Simulation summary

r²SCAN with spin-orbit coupling predicts that HgBeSe2 (space group I-42d) has a Δ_SO (r2SCAN+SOC) of 0.347 eV, a valence-band-edge spin splitting calculated with r²SCAN of 16 meV, a linear spin-splitting coefficient at the valence band maximum (r2SCAN) of 0.34 eV Å, a Rashba-like share of the spin pattern at the top of the valence band (r2SCAN meta-GGA) of 0.00 % and a proportion of spin along one axis at the top of the valence band (r2SCAN meta-GGA) of 50 %.